The (001) surface of PbHfS3 [Pnma] was studied in r2SCAN+rVV10, where its surface energy per unit area equals 0.78 J/m2.
Within r2SCAN meta-GGA, the (301) surface of Nb2CoB2 [P4/mbm] is found to have a surface energy per unit area of 3.20 J/m2.
Within r2SCAN meta-GGA, the (102) surface of SrCaMn2Bi2H2 [P4mm] (remark: may be polar) is found to have a surface energy per unit area of 0.63 J/m2.
DyAlB4 (10-11) [No. 191] was studied in r2SCAN meta-GGA, where its surface energy per unit area equals 1.96 J/m2.